Ca2ZrSnO6 (I4/m) by mBJ (remark: doubtful) -> directionally averaged hole effective mass (harmonic mean) 1.803 m_e